According to r²SCAN, PtB (space group P63/mmc) (on the lattice of LiB) has a mean distance to the nearest neighbour of 1.934 Å and a mean distance from the Pt site to its 3 nearest neighbours of 2.319 Å. At the PBEsol level, InGaZnO4 (space group R3m) (+1.12% [0001]/[1-100] shear strain) shows a mean distance to the nearest neighbour of 1.984 Å, a shortest distance from Ga to its first shell of neighbours of 1.915 Å and a longest distance from Ga to its first shell of neighbours of 1.974 Å. According to PBEsol, AuScO2 (space group P63/mmc) (on the lattice of AuInO2) has a mean distance to the nearest neighbour of 2.097 Å and a mean distance from the Sc site to its 6 nearest neighbours of 2.163 Å. According to PBE+D3(BJ), ZrPtS2Se2 (space group P3m1) (+2.25% [0001]/[1-100] shear strain) has a mean distance to the nearest neighbour of 2.534 Å, a shortest distance from Pt to its first shell of neighbours of 2.505 Å and a longest distance from Pt to its first shell of neighbours of 2.509 Å.